First-principles data

Crystal, Case, Method, Remark, Saddle-point energy with respect to the gaseous reactant [eV]
the reaction HCOOH* → CHOH* + O* on Mo(110) precovered with 6.2 O per nm², 1.12 nm² cell, r2SCAN+rVV10//rev-vdW-DF2, "the same calculation in rev-vdW-DF2 missed its lab check on clean surfaces' barriers; the barrier may be too high, as the path starts above the reactants' lowest state; any barrier to entering the layer is left out", -1.05
reaction Ru(cod)(CO)3* → Ru(cod)(CO)2* + CO* on Ru(0001), "cod: 1,5-cyclooctadiene", RPBE//rev-vdW-DF2, the saddle is mainly another motion than the bond's breaking; the top lies below the separated reactants or products, -1.45